Calculated properties

ωB97M-V//ωB97X-D3(BJ) run on gas-phase dissociation MoMe2⁺ → MoMe + CH3⁺ (remark: not checked against measurements) finished: reaction energy for dissociation at 0 K = 4.78 eV